With r2SCAN+rVV10, we obtain for MoO2Cl2 adsorbed on a full inhibitor layer of p-toluidine (bound by toluidine → C7H8N* + ½ H2; 5.6 per nm²) on bare TiN(100) surface (surface cell area 1.78 nm²) a minimum Mo(molecule)–H(inhibitor) distance of 3.09 Å, an elevation of the precursor's Mo above the highest non-hydrogen atom of the undisturbed layer of 3.1 Å and a q_Bader of the adsorbed molecule of -0.32 e.
Calculations on dicarbonyl(cyclopentadienyl)cobalt adsorbed on a full inhibitor layer of acetylacetone (enol) (bound by Hacac → C5H7O2* + ½ H2; 2.7 per nm²), less one molecule per cell, on bare Cu(111) slab (surface cell area 1.48 nm²) with transition-state theory on r2SCAN+rVV10 (remark: not checked against measurements; the inhibitors move aside, over an unknown barrier; with estimated vibrations) yield an Arrhenius activation energy for molecular desorption (250 °C) of 1.23 eV, a log10 of the pre-exponential factor for molecular desorption in s⁻¹ at 250 °C of 17.7, a log10(k_des/s⁻¹) for molecular desorption at 150 °C of 3.0, a log10(k_des/s⁻¹) for molecular desorption at 250 °C of 5.8 and a log10(k_des/s⁻¹) for molecular desorption at 350 °C of 7.7.